First-principles data

compound, symmetry, method, remark, alloy formation enthalpy from the F-43m parent compounds YAg4In and YAu4In [meV atom⁻¹]
YAg3AuIn, R3m, LDA, doubtful: the cell and its end members may not have kept one structure, -25.50